Computed values

- Al₃Ga₃InP₄Sb₃ (Cm, no. 8), (001)-plane biaxial strain: +3%: DFT (PBEsol) (remark: without LO-TO splitting) ω_max(Γ) 394 cm^-1
- Rb2Li2Cd2Se3S (C2): r2SCAN meta-GGA (remark: without LO-TO splitting) ω_max(Γ) 345 cm^-1
- Pt4Pd3Si (I4/mmm): PET-OMat-S (machine-learned potential) (remark: without LO-TO splitting) ω_max(Γ) 240 cm^-1
- BaMgAg (P4/nmm): DFT (PBEsol) (remark: without LO-TO splitting) ω_max(Γ) 212 cm^-1